Simulation summary

At the r2SCAN+rVV10 level, Ti4C2Te3Se (Amm2) (remark: doubtful: it includes the strain energy of another functional's geometry) shows an energy of mixing from Ti2CTe2 and Ti2CSe2 in the I4/mmm structure of -3.466 meV/atom.

According to r2SCAN+rVV10, Ti2CTeSe (Cmcm) (remark: doubtful: it includes the strain energy of another functional's geometry) has an energy of mixing from Ti2CTe2 and Ti2CSe2 in the I4/mmm structure of 3.544 meV/atom.